* Ge₆Mg₄Rh₇ in #229: r2SCAN reflectance (450 nm) 53 %, reflectance (550 nm) 51 %, reflectance (633 nm) 53 %, reflectance (650 nm) 52 %
* hexagonal rhenium diboride: r2SCAN reflectance (450 nm) 48 %, reflectance (550 nm) 43 %, reflectance (633 nm) 37 %, reflectance (650 nm) 36 %
* La3Rh4Si4 in Immm: r2SCAN states at the Fermi level per eV per atom of its element (La 5d) 0.50, states at the Fermi level per eV per atom of its element (La 4f) 0.078, states at the Fermi level per eV per atom of its element (Rh 4d) 0.39, states at the Fermi level per eV per atom of its element (Si 3p) 0.39
* NiO₆RhY₂ in #14: r²SCAN+U magnetisation 0.10 T, spin polarisation at Fermi level 100 %